Computed values

We ran DFT (r2SCAN) on sigma-5 (210)[001] symmetric tilt grain boundary in fcc Cu with Pd impurity (one segregated atom for every 0.86 nm² of boundary) (remark: not checked against measurements) and found that its surface binding energy of the solute relative to a substitutional site in bulk Cu, negative for binding, for the site inherited from the cleaved boundary is -0.06 eV.